At the HSE06 level, Sr substituting for Hf in HZO (HfZrO4) (space group P-1, triclinic) (chemically ordered alloy) shows a r_min(Sr–O), charge state q = 0 of 2.28 Å, a Sr displacement from the ideal lattice site, charge state 0 of 0.18 Å, a r_min(Sr–O), charge state q = -2 of 2.27 Å and a Sr displacement from the ideal lattice site, charge state -2 of 0.10 Å.